HSE06 ΔSCF on r2SCAN geometries predicts that an In atom (neighbours O at 2.07, 2.09, 2.13, 2.16 and 2.17 Å; nearest metal Zn at 3.21 Å; 2.67 Å from the defect) at interstitial H (charge +1; as a hydroxyl; nearest metals In at 2.7 Å, In at 2.7 Å, In at 2.9 Å, Zn at 3.1 Å and In at 3.1 Å) in amorphous oxide with a metal composition of In:Ga:Zn = 10:1:1 (remark: not checked against measurements; a learned potential made the glass; without the cell's charged background, about 0.2 eV higher per unit of positive charge) has a ΔE_B(In 3d) with respect to the pristine-film In average of 0.09 eV.
DD-PBE0 on HSE06 geometries gives Be on Ga's site next to a vacancy of O in β-Ga2O3 [C2/m] (charge 0, spin 1/2, on the Ga site with 4 O at a mean 1.84 Å and the O site with 3 Ga at a mean 1.91 Å, about Cs symmetry, nucleus: Ga with 4 O at 1.83 to 1.88 Å, 3.42 Å from the atom with the most spin) (remark: this charge is never the stable one; the isotropic part lacks core polarization) a ⁶⁹Ga isotropic hyperfine coupling of 143 MHz and a b(⁶⁹Ga) (axial hf term, A∥ = a + 2b) of 4.38 MHz.
rev-vdW-DF2 predicts that the band of the bend of NH bonded to three Al (the highest in wavenumber of 4 such; one mode per cell) at the reacting site before the step N-H* + N-Hf(NH2)3* → (N)2Hf(NH2)2* + NH3 (earlier: HfCl4 binds at N-H and loses Cl as HCl, then NH3 replaces the grafted group's Cl with NH2, releasing HCl (three times)) on AlN(10-10) with all Al on-top sites singly occupied by NH2 and all N on-top sites by H (0.9 nm² cell) (remark: not checked against measurements) has an infrared band strength per cell for out-of-plane polarisation of 0.0 km/mol.
DFT-r2SCAN predicts that polar orthorhombic HfO2 (space group 29) with cation-site Y at 6.25% and compensating O vacancies on 1.56% of the O sublattice ((111) film at -2% biaxial strain, one quasi-random Hf30Y2O63 cell, uniform polarization reversal with the polar and spacer layers swapping roles) (remark: the same calculation in r2SCAN+rVV10 missed its lab check; real films switch at far lower fields) has an E_c,int from the path's maximum slope, forward direction of 11.2 MV/cm and an intrinsic coercive field from max. dE/dP along the path, backward switching of 10.1 MV/cm.
B2GP-PLYP-D3(BJ)//ωB97X-D3(BJ) gives the gas-phase ion-pair formation e⁻ + ZnEt(NMe2) → ZnEt⁻ + NMe2⁺ (rearranged) + e⁻ (remark: not checked against measurements) a thermodynamic energy threshold E_thr at 0 K of 7.93 eV.
r2SCAN with half a core hole gives an O atom (of a hydroxyl; neighbours Ga at 1.85 Å (which has 4 O), In at 2.12 Å (6 O); H at 1.019 Å; 1.02 Å from the defect) at interstitial H (charge +1; as a hydroxyl; nearest metals Ga at 2.4 Å, Ga at 2.5 Å, In at 2.5 Å, Ga at 2.7 Å and Ga at 3.3 Å) in amorphous In-Ga oxide (In:Ga = 1:5) (1 eV broadening, energy scale calibrated to ZnO's measured peak) (remark: such values missed their lab check; a learned potential made the glass) a photon energy at which the O K-edge absorption cross section first reaches 0.25 Mb of 533.46 eV, a normalized first moment of the O K-edge XAS spectrum over 528–548 eV of 540.56 eV, an O K-edge XANES peak energy (peak 1 of 2) of 541.4 eV and an energy position of oxygen K-edge XANES peak 2 of 2 of 544.5 eV.
LC-ωPBE-D3(BJ)/SMD//B3LYP-D4 predicts that Y–O bond cleavage in YF2(H2O)-OY(OH)2(H2O) (a cluster model of Y2O3) by H3PO4 in aqueous solution (3 further explicit waters, etchant at 1 mol/L, a path on which the metal first binds the new group) (remark: this method missed its lab check; rough, as its top isn't a saddle; the metal has fewer neighbors than in many solids, so may react far more easily than its film; the metal may hold too few waters; ωB97M-V's barriers on metals are below measured ones; forms with a further bridge, which can be much lower, were left out) has a ΔG‡(25 °C, largest rise from reactants or any earlier minimum) of 36.7 kJ/mol and a common logarithm of the transition-state theory (TST) rate per bond per second in 1 molar etchant at 25 °C of 6.4.
rev-vdW-DF2 gives the reaction CHCHCCHCH* → CHCHCCHC* + H* on Al/Cu-terminated η2-CuAl(001) (axes b < c < a) (remark: not checked against measurements) a reaction energy with each species adsorbed separately of 1.06 eV.